First-principles data

Task: estimate the r2SCAN result for an O atom (bonded to 1 Ga and 2 Zn; 2.53 Å from the defect) at interstitial H (charge -1; as H on metal; nearest metals Ga at 1.5 Å, Zn at 2.3 Å, Ga at 2.5 Å, Ga at 2.9 Å and Zn at 3.0 Å) in non-crystalline InGaZnO$_4$ (remark: not checked against measurements; a learned potential made the glass; the structure isn't a minimum in HSE06; usually not the lowest form at this charge; without the cell's charged background, about 0.2 eV higher per unit of positive charge; with the core hole its sign may differ).
Answer: initial-state O 1s binding-energy shift (relative to its element's mean in the defect-free film) -0.34 eV and initial-state O 1s binding-energy shift (relative to the same atom without the defect) -0.14 eV